We ran r2SCAN on M-type YbTaO4 (remark: without LO-TO splitting) and found that its highest optical phonon frequency at Γ is 816 cm^-1. When La2AgGaS5 in Cmc21 is calculated with r2SCAN (remark: without LO-TO splitting), the highest optical phonon frequency at Γ is 375 cm^-1. We ran r2SCAN on BaAlF5 in P212121 (remark: without LO-TO splitting) and found that its highest optical phonon frequency at Γ is 703 cm^-1. We ran r2SCAN on CdZn3Se4 in P-43m (remark: without LO-TO splitting) and found that its highest optical phonon frequency at Γ is 206 cm^-1.